Calculated properties

MnBeZn2S4 (I-42m); PET-OMat-S (machine-learned potential); average volume per atom 18.9 A^3/atom